1. MgZnO₂ in P3m1, gap: HSE06, wavelength: 589, thickness: 500: r²SCAN with independent particles and HSE06's gap, at long wavelengths long-wavelength refractive index (IPA) 1.77, static birefringence Δn (IPA) 0.001
2. Sr₁₄Sn₃As₁₂ in R3, gap: HSE06, wavelength: 589, thickness: 500: r²SCAN with independent particles and HSE06's gap, at long wavelengths long-wavelength refractive index (IPA) 3.06, static birefringence Δn (IPA) 0.097
3. inverse trirutile Cr₂WO₆, gap: own, wavelength: 589, thickness: 500: r²SCAN+U with independent particles and r²SCAN+U's gap, at long wavelengths long-wavelength refractive index (IPA) 2.56, static birefringence Δn (IPA) 0.126
4. Ca4NCl5 in C2/m, gap: HSE06, wavelength: 589, thickness: 500: r²SCAN with independent particles and HSE06's gap, at long wavelengths long-wavelength refractive index (IPA) 1.82, static birefringence Δn (IPA) 0.021
5. Li₃LaP₂ in P3̄m1, gap: G0W0, wavelength: 589, thickness: 500: r²SCAN with independent particles and G0W0's gap, at long wavelengths long-wavelength refractive index (IPA) 3.11, static birefringence Δn (IPA) 0.015
6. Y₃VO₆ in Cmc2₁, gap: HSE06, wavelength: 589, thickness: 500: r²SCAN+U with independent particles and HSE06's gap, at long wavelengths long-wavelength refractive index (IPA) 1.96, static birefringence Δn (IPA) 0.052
7. Co₁₅Sn(CO₃)₁₆ in R3̄, gap: HSE06, wavelength: 589, thickness: 500: r²SCAN+U with independent particles and HSE06's gap, at long wavelengths long-wavelength refractive index (IPA) 1.83, static birefringence Δn (IPA) 0.221
8. BaGe₂O₅ in Cmce, gap: HSE06, wavelength: 589, thickness: 500: r²SCAN with independent particles and HSE06's gap, at long wavelengths long-wavelength refractive index (IPA) 1.89, static birefringence Δn (IPA) 0.028
9. Mg3TeO6 in R-3, gap: HSE06, wavelength: 589, thickness: 500: r²SCAN with independent particles and HSE06's gap, at long wavelengths long-wavelength refractive index (IPA) 1.74, static birefringence Δn (IPA) 0.003
10. Sr₂FeWO₆ in P2₁/c, gap: HSE06, wavelength: 589, thickness: 500: r²SCAN+U with independent particles and HSE06's gap, at long wavelengths long-wavelength refractive index (IPA) 2.20, static birefringence Δn (IPA) 0.068